Computed values

Ta4Sr5O15 (#165)
functional: r2SCAN
rigidity modulus: 73 GPa
Young's modulus of elasticity: 186 GPa

Ca4SbBr5 (Cmmm)
functional: r²SCAN+rVV10
rigidity modulus: 15 GPa
Young's modulus of elasticity: 38 GPa

rhombohedral BiFeO3 (R3c)
functional: r²SCAN+U+rVV10
rigidity modulus: 50 GPa
Young's modulus of elasticity: 132 GPa

Ir3NiSi2 (#115)
functional: r2SCAN
rigidity modulus: 80 GPa
Young's modulus of elasticity: 217 GPa

GeSiO4 (I-4)
functional: r2SCAN
rigidity modulus: 25 GPa
Young's modulus of elasticity: 58 GPa

Ti2CoS4 (#12)
functional: r2SCAN
rigidity modulus: 60 GPa
Young's modulus of elasticity: 146 GPa

orthorhombic germanium monosulfide
functional: r²SCAN+rVV10
rigidity modulus: 24 GPa
Young's modulus of elasticity: 56 GPa

FeCuO3 (#12)
functional: r²SCAN+U
rigidity modulus: 46 GPa
Young's modulus of elasticity: 115 GPa

ZnHg2Se2S (#36)
functional: r²SCAN+rVV10
rigidity modulus: 18 GPa
Young's modulus of elasticity: 48 GPa

PmSe (#194)
functional: r²SCAN+rVV10
rigidity modulus: 40 GPa
Young's modulus of elasticity: 102 GPa

CaSrP2 (#189)
functional: r2SCAN
rigidity modulus: 33 GPa
Young's modulus of elasticity: 82 GPa

PbCs2O2 (#2)
functional: r²SCAN+rVV10
rigidity modulus: 10 GPa
Young's modulus of elasticity: 26 GPa

boron subarsenide (B6As)
functional: r2SCAN
rigidity modulus: 184 GPa
Young's modulus of elasticity: 418 GPa

MgCaBa (#139)
functional: r2SCAN
rigidity modulus: 7 GPa
Young's modulus of elasticity: 18 GPa

CaGa2Si2O8 (P-1)
functional: r²SCAN+rVV10
rigidity modulus: 38 GPa
Young's modulus of elasticity: 98 GPa

VFeCa30O32 (#123)
functional: r²SCAN+U
rigidity modulus: 82 GPa
Young's modulus of elasticity: 200 GPa

Al4Sr11BaO16F4 (#89)
functional: r²SCAN+rVV10
rigidity modulus: 64 GPa
Young's modulus of elasticity: 160 GPa

WZrO4 (#141)
functional: r²SCAN+U
rigidity modulus: 143 GPa
Young's modulus of elasticity: 366 GPa

chalcopyrite zinc tin arsenide
functional: r²SCAN+rVV10
rigidity modulus: 36 GPa
Young's modulus of elasticity: 90 GPa
experiment: Young's modulus = 97.7 GPa

In3Se4 (#227)
functional: r²SCAN+rVV10
rigidity modulus: 9 GPa
Young's modulus of elasticity: 25 GPa

L21 MnNi2Sb
functional: r2SCAN
rigidity modulus: 29 GPa
Young's modulus of elasticity: 82 GPa

Zr4Tc (I4/m)
functional: r2SCAN
rigidity modulus: 48 GPa
Young's modulus of elasticity: 126 GPa

Sn2FeLa6 (#189)
functional: r2SCAN
rigidity modulus: 26 GPa
Young's modulus of elasticity: 66 GPa

BiSnIn (#109)
functional: r²SCAN+rVV10
rigidity modulus: 16 GPa
Young's modulus of elasticity: 42 GPa

Ag6CaGe2 (#123)
functional: r²SCAN+rVV10
rigidity modulus: 27 GPa
Young's modulus of elasticity: 74 GPa

In2Ba2Se5 (#61)
functional: r²SCAN+rVV10
rigidity modulus: 17 GPa
Young's modulus of elasticity: 44 GPa

Zr2Co2Zn (Immm)
functional: r²SCAN+rVV10
rigidity modulus: 50 GPa
Young's modulus of elasticity: 135 GPa

Ti2MgN3 (#164)
functional: r2SCAN
rigidity modulus: 184 GPa
Young's modulus of elasticity: 440 GPa

RuMgLaSrO6 (#7)
functional: r2SCAN
rigidity modulus: 79 GPa
Young's modulus of elasticity: 201 GPa

SnAlV6 (#200)
functional: r2SCAN
rigidity modulus: 67 GPa
Young's modulus of elasticity: 170 GPa

ThCoSn (P-62m)
functional: r²SCAN+rVV10
rigidity modulus: 55 GPa
Young's modulus of elasticity: 143 GPa

GaMgF5 (#20)
functional: r2SCAN
rigidity modulus: 48 GPa
Young's modulus of elasticity: 123 GPa